DFT results

crystal  space group  case  functional  remark  result  experiment
TlGaS2  P-6m2  -  PBE+D3(BJ)  -  electron effective mass m* 0.09 m_e  -
CoNi3Ge4  Pm  -2.4% biaxial strain in the (001) plane  PBEsol  -  first-shell Ge bond distance (max.) 2.769 Å; strain perpendicular to the (001) plane 2.865 %  -
hexagonal Ca3TiCBi2  P-6m2  -  r2SCAN  -  density of electronic states g(E) within roughly 0.4 eV on either side of the Fermi level 0.578 states/eV per atom  -
CaCl2-type CaBr2  Pnnm  +1% uniaxial strain along [010]  GW (G₀W₀@LDA)  -  theoretical band gap 6.78 eV  -
tetragonal MgCu2  I4/mmm  +3% [100] uniaxial strain, lateral dimensions fixed  PBE  doubtful  elastic strain energy 2.600 meV/atom  -
tetragonal Sr2NbTiO6  P4/mmm  +4.5% (001) biaxial strain  PBEsol  -  density of electronic states g(E) within roughly 0.2 eV on either side of the Fermi level 0.230 states/eV per atom; elastic strain energy 57.02 meV/atom; average in-plane stress (tensile positive) 14.73 GPa  -
Ge2S3Se  -  sheet  HSE06@PBE  -  theoretical direct gap Eg,dir 1.041 eV  -
tetragonal In5PAs4  I-4  +2% (001) biaxial strain  PBEsol  -  lattice constant a 9.748 Å; c 5.906 Å; D_calc 5.355 g cm⁻³; mean distance to the closest neighbouring atom 2.609 Å; minimum first-shell distance around As 2.646 Å; first-shell As bond distance (max.) 2.651 Å  -
rocksalt yttrium(III) phosphide  -  -  PBE  -  density of electronic states g(E) within roughly 0.2 eV on either side of the Fermi level 0.105 states/eV per atom; shear modulus (VRH average) 59.60 GPa; Young's modulus E in the Hill approximation 145.3 GPa; second-order elastic constant C11 201.6 GPa; second-order elastic constant C12 28.63 GPa; second-order elastic constant C44 46.27 GPa  -
orthorhombic In4PAs3  Pmm2  -1.2% (001) biaxial strain  GFN1-xTB (tight binding)  -  volume 27.5 Å^3/atom  -
CrCoSeTe  -  sheet  revPBE  doubtful  net magnetization 0.27 μB per atom  -
monoclinic Hf2VC3  C2/m  -1% [010] uniaxial strain  PET-OMAD-S (machine-learned potential)  -  elastic strain energy 1.483 meV/atom; uniaxial tensile stress (negative in compression) -4.272 GPa  -
tetragonal Sr2ZrTiO6  P4mm  -  HSE06  -  theoretical direct gap Eg,dir 3.839 eV  -
hexagonal LaRu3Si2  P6/mmm  under 8 GPa pressure  CHGNet 0.3.0 (machine-learned potential)  without LO-TO splitting  highest-frequency Γ mode without LO–TO splitting 370 cm⁻¹  -
PbZnTe2  -  sheet, +1% equibiaxial in-plane strain  PBE0@PBE  -  valence band maximum below the vacuum level 6.14 eV  -
CaFe2O4  I41/amd  -  PBEsol  -  formation energy -1.72 eV per atom  CaFe2O4 (Pnma): formation enthalpy = -1479.5 kJ/mol (298 K)